{"formula": "monoclinic GeIr2Se5", "sg": "P2/m, #10", "xc": "HSE06 with spin–orbit coupling", "undoped Seebeck coefficient α at 600 K (scattering rate ∝ DOS) [uV/K]": -847}